GGA-PBE run on (0001)-oriented Fe₂S₃ surface [R-3c], 9.1 Å film (remark: doubtful) finished: work function = 4.46 eV
GGA-PBE run on cristobalite-type BAsO₄ [I-4], neutral B vacancy (V_B), 30-atom cell, from the pure elements (remark: doubtful: it includes the strain energy of another functional's geometry) finished: formation energy = 10.54 eV
GGA-PBEsol run on PtAu₄ [R-3m], Pb dopant on a Pt site (Pb_Pt), 1 in 7 finished: density of states within about 0.4 eV of the Fermi level = 0.360 states/eV per atom
GGA-PBEsol run on HfTa₂W₃C₆ [Pm] finished: density = 14.94 g/cm³, mean distance to the nearest neighbour = 2.172 Å, lattice constant a = 5.400 Å, lattice constant b = 3.122 Å, lattice constant c = 7.672 Å, β of the conventional cell = 90.39 °
GGA-PBEsol run on HfMoN₂ [P-6m2] finished: bulk modulus = 315 GPa
LDA run on Ga₂AsI [Cm], 2D form, 2 layers finished: density of states within about 0.2 eV of the Fermi level = 0.148 states/eV per atom
optB88-vdW run on Zn₂Cd₂S₃Se [Cm] finished: hole mass (harmonic mean over directions) = 0.323 m_e, energy of mixing from Zn4S3Se and Cd4S3Se in the Cm structure = 26.86 meV/atom
optB86b-vdW run on SnGeSb₄Te₈ [P2/m] finished: calculated band gap = 0.18 eV
GGA-PBE run on MgCdTe2 [P3m1], neutral Cd vacancy, 36-atom cell, from the pure elements (remark: doubtful: it includes the strain energy of another functional's geometry) finished: formation energy = 2.44 eV
GGA-PBE run on GeTe, (11-20)-oriented film, about 8 Å thick, with Cd for the outermost Ge finished: calculated smallest direct gap = 0.929 eV
LDA run on anhydrite (CaSO₄) [Cmcm], (001)-oriented surface, 10.5 Å film finished: ionization energy = 7.38 eV
vdW-DF-C09 run on (110)-oriented Sc₃In₂N₅ surface [I4/mmm], 4.5 Å film finished: electron affinity = 3.41 eV
PET-OMat-S (machine-learned potential) run on LaCu₂Ge₂ [I4/mmm] finished: formation energy = -0.57 eV per atom
GGA-PBE run on (11-20)-oriented SnSi₃ surface [R3m], 10.2 Å film, hydrogen-capped finished: electron affinity = 3.59 eV
GGA-PBEsol run on rock-salt TaC [Fm-3m] finished: density of states within about 0.4 eV of the Fermi level = 0.308 states/eV per atom
PET-OMat-S (machine-learned potential) run on Sn3WO8 [Immm] finished: volume = 12.6 Å³ per atom
r²SCAN run on WMoS₂Se₂ [P3m1], P dopant on a S site (P_S) (next to 3 Mo), under -1.5% of biaxial strain in the (0001) plane, 1 in 8 (remark: doubtful: it includes the strain energy of another functional's geometry) finished: substitution energy = 1.94 eV
r2SCAN+rVV10 run on β-ZrI₂, 2D form, 2 layers finished: calculated smallest direct gap = 0.529 eV; vs expt.: bulk ZrI2 (β (WTe2 type), Pmn21): band gap 0.1 eV (approximate, electrical)
WC run on NiCuZn2 [Pmmm], Co substituting for Cu, under -2.4% of biaxial strain in the (010) plane ({001} on the underlying tetragonal axes), 12.5% Co (remark: doubtful: the average over energy may be far from the value at the Fermi level itself, and can even change the other way) finished: density of states within about 0.4 eV of the Fermi level = 0.417 states/eV per atom
r²SCAN run on (110)-oriented Fe₃CoB₂ surface [Fmm2], 8.8 Å film (remark: doubtful: it includes the strain energy of another functional's geometry) finished: surface energy = 2.61 J/m²
GGA-PBEsol run on (110)-oriented MnFePtNi surface [P4mm], 7.6 Å film finished: density of states within about 0.2 eV of the Fermi level = 0.883 states/eV per atom, spin polarisation near the Fermi level = -36.57 %, largest spin moment on one atom = 3.931 μB
LDA run on 3R-WS₂, 2D form, 2 layers (remark: doubtful) finished: electron affinity = 3.93 eV
PBE+D3(BJ) run on SbVSe₄ [P2/m], 2D form, 1 layer (remark: doubtful: the cell's symmetry or starting geometry may have kept it from a lower structure) finished: density of states within about 0.2 eV of the Fermi level = 0.637 states/eV per atom, spin polarisation near the Fermi level = 34.70 %, largest spin moment on one atom = 0.989 μB
LDA run on BAlSb2 [R3m] (remark: doubtful: so small a gap may close between the k-points) finished: calculated band gap = 0.04 eV
HSE06@PBE run on ZrSSe [P3m1], sheet, 5 layers (remark: doubtful: differences from other cells or methods may come from unequal k-meshes, smearings or other settings) finished: ionization energy = 6.24 eV
GGA-PBEsol run on (11-20)-oriented Si₂CGe surface [R3m], 7.0 Å film finished: density of states within about 0.2 eV of the Fermi level = 0.230 states/eV per atom
GGA-PBE run on layered hexagonal AlN [P63/mmc], (10-10) surface, 5.7 Å film finished: electron affinity = 3.24 eV; vs expt.: AlN (wurtzite, P63mc): electron affinity 1.9 eV (298 K)
PET-OMat-S (machine-learned potential) run on (001)-oriented CrSi surface [P2₁3], 4.6 Å film finished: surface energy = 1.80 J/m²
GGA-PBE run on (010)-oriented WGeSi surface [Cmcm], 12.1 Å film finished: density of states within about 0.2 eV of the Fermi level = 0.528 states/eV per atom
HSEsol run on Bi2GaSbS6, sheet (remark: doubtful) finished: ionization energy = 6.33 eV
LDA run on NbWTe₄ [P-6m2], neutral W self-interstitial (Wᵢ), 24-atom cell (remark: doubtful: the average over energy may be far from the value at the Fermi level itself, and can even change the other way) finished: density of states within about 0.4 eV of the Fermi level = 0.542 states/eV per atom
GGA-PBEsol run on TaNbCN [R3m] finished: lattice constant a = 3.123 Å, lattice constant c = 15.36 Å